First-principles data

| crystal | symmetry | system | method | remark | result |
|---|---|---|---|---|---|
| gas-phase dissociative electron attachment e⁻ + LaHEt2 → LaHEt⁻ (rearranged) + C2H5 | - | - | ωB97M-V//ωB97X-D3(BJ) | not checked against measurements | Eth (thermochemical, 0 K) 2.10 eV |
| single Mo atom on freestanding graphene with a divacancy whose 4 edge carbons each bind a single H | - | at the preferred binding site | r²SCAN+rVV10 | a lower state that displaces an atom of the sheet isn't counted | out-of-plane distance from the centre plane of the sheet 0.76 Å; q_Bader(Mo) 1.15 e; Hirshfeld atomic spin moment, Mo 1.78 μB; net spin moment 2 μB; shortest Mo–H interatomic distance 1.96 Å; shortest Mo–C interatomic distance 2.11 Å |
| SiHF(ads) on Si-terminated WSi2(112), tetragonal phase | - | - | rev-vdW-DF2 | this method missed its lab check; the surface itself rearranges | reaction energy to form it from the gases HF, SiH4 and H2 -1.74 eV |
| surface reaction MoO2Cl2* + Al* ⟶ MoO2Cl* + AlCl* on the Mo(110) slab | - | - | RPBE//rev-vdW-DF2 | this method puts whole depositions too far uphill | ΔrE for separately adsorbed species -0.55 eV |
| clean W(110) | - | I atom (bonded to Hf, and to W of the surface; one of 2 alike) of intact adsorbed HfI4, 0.88 nm⁻² coverage | PBEsol ΔSCF on r²SCAN+rVV10 geometries | not checked against measurements; partly dissociated, with a bond stretched by over 18% | ΔEB(I 3d5/2) relative to Hf-bonded I in HfI4 gas with the surface's pre-adsorption work function added -1.41 eV |
| tetragonal titanium trialuminide | I4/mmm, #139 | ruthenium-on-aluminum substitution, Al(4d) site in the D0_22 phase | RPBE + defect scattering theory | not checked against measurements | direction-averaged residual resistivity per atomic percent in the dilute limit 46.4 μΩ cm per at.% |
| polar o-phase of ZrO2 (Pca2₁) | - | (001)-oriented film, -1% biaxial strain | r²SCAN+rVV10 | - | theoretical density 6.119 g/cm³; effective polar phonon wavenumber 317 cm⁻¹ |
| electron-impact ion-pair formation from gas-phase Si(O)HBr giving SiHBr⁺ and O⁻ | - | - | CCSD(T)//ωB97X-D3(BJ) | not checked against measurements | Eth (thermochemical, 0 K) 13.62 eV |
| zinc-blende ZnS(110), with one H2S for each top Zn, a third of them split into SH and H | - | band of the bend of SH bonded to Zn (mixed with the bend of SH bonded to three Zn; one mode per cell), 1.2 nm² cell | rev-vdW-DF2 | - | harmonic vibrational frequency 556 cm⁻¹ |
| otherwise H-terminated Si(001)-2×1 with −3.0% in-plane strain | - | reaction Cl* + H* → HCl(g) (recombinative desorption) at the two atoms of one dimer (Si-Cl and Si-H), lateral cell area of 2.22 nm² | rev-vdW-DF2//r²SCAN+rVV10 | not checked against measurements | ΔE to the non-interacting products (reaction energy) 2.79 eV; surface reaction energy excluding product desorption 2.50 eV; energy needed to release the adsorbed product into the gas phase 0.29 eV |
| Ce-substituted Pbca HfO2 (antipolar orthorhombic), Ce/(all cations) = 18.8% | - | zero external stress, random alloy modelled by one Hf26Ce6O64 SQS | r²SCAN+rVV10 | - | smallest of the three pseudocubic lattice parameters 5.091 Å; intermediate pseudocubic lattice constant 5.130 Å; longest pseudocubic lattice parameter 5.276 Å |
| trivalent Ge center back-bonded to two Ge atoms and one O atom near the Ge(001)/Al2O3 interface | - | 0.9 Å into the Ge from interface 1, the upper (001) face of Ge against Al2O3, total charge +1, reaction: Ge-H + H in a bond of the channel → bare Ge + H2 | HISS + transition-state theory with a kT/h prefactor | one path at one site in one model; the bonds that change differ from those named; not checked against measurements | log10 of the ZPE-corrected forward rate constant in s⁻¹ at 125 °C 0.6; log10 of the ZPE-corrected forward rate constant in s⁻¹ at 400 °C 5.9 |
| rutile germanium(IV) oxide | - | hydrogen–arsenic complex (H_i–As_Ge), charge 0, atom: O with 2 Ge at 1.82 to 1.84 Å and 1 As at 2.10 Å, 2.1 Å from the defect | HSE06 ΔSCF on r²SCAN geometries | such values missed their lab check | O 1s core-level shift (CLS) referenced to the ideal bulk crystal -0.86 eV |
| wurtzite Al0.67Sc0.33N with Zn on 8.33% of the cation sites and Hf on 8.33% of the cation sites | - | stress-free, one quasi-random Al24Sc16Hf4Zn4N48 cell, single domain | r²SCAN+rVV10 | this method missed its lab check; functionals disagree widely | d33,f (clamped film, along c) 19.53 pm/V |
| a-Al2O3 with a surface OH coverage of 7.2 per nm² | - | reaction O-H* + HfCpCl3 → O-Hf(C5H5)Cl2* + HCl (HfCpCl3 = trichloro(cyclopentadienyl)hafnium), 10 Pa gas pressure, 1.11 nm² cell | transition-state theory on optB88-vdW//r²SCAN+rVV10 | not checked against measurements; one patch of a glass that a learned potential made; other bonds change too; the slab has a lower form; with estimated vibrations | Arrhenius activation energy of the gaseous product's desorption step, 250 °C 0.52 eV; log10 of the first-order rate constant for desorption of the gaseous product in s⁻¹ at 250 °C 10.3 |
| aqueous cleavage of the Si-N bond of SiH3-NHSiH3 (a cluster model of hydrogen-rich nitride or polysilazane) by F⁻ | - | associative pathway, 3 additional explicit waters, etchant concentration 1 mol/L | PBE0-D3(BJ)/SMD//B3LYP-D4 | this method missed its lab check; no saddle was found, so a constrained structure stands in for it | Gibbs free energy of TS3 (Si-N bond cleavage) relative to the separated reactants at 25 °C 76.1 kJ/mol |